Within DFT (r2SCAN), the (010) surface plane of NiMoB2 (#11) (6.0 Å thick layer) is found to have a surface energy of 3.20 J/m2.